First-principles data

| formula | space group | system | functional | result | lab value |
|---|---|---|---|---|---|
| Ga2TeSe | Cm | - | PBE+D3(BJ) | enthalpy of formation -0.42 eV per atom | - |
| InAl3B2N6 | P3m1 | - | PBEsol | harmonic mean of the directional hole effective masses 0.705 m₀ | - |
| Ru2Co2PdNi3 | Pmm2 | - | PBEsol | density 10.67 g/cm³; mean nearest-neighbour distance 2.508 angstrom; length of lattice vector a 3.621 angstrom; lattice constant b 3.663 angstrom; lattice constant c 7.071 angstrom; Ru-site bond length averaged over the 12 nearest neighbours 2.551 angstrom | - |
| ZrMoN2 | P-6m2 | +1.5% biaxial strain in the (0001) plane | PBEsol | lattice strain Δd/d_0 of the (0001) planes -0.795 % | - |
| Mo4S7Se | Pm | +0.75% uniaxial strain along [010] | HSE06@PBE | calculated band gap E_g 1.22 eV | - |
| FeCoAs2 | Pmn21 | +1.2% biaxial strain in the (001) plane | PET-OMAD-S (machine-learned potential) | average volume per atom 13.1 A^3/atom | - |
| Li3Ag3PAs | P3m1 | at 5 GPa | PBEsol | calculated band gap E_g 0.00 eV | - |
| silver | Fm-3m | - | optB88-vdW | bulk modulus B 98 GPa | bulk modulus 100 GPa (fcc) |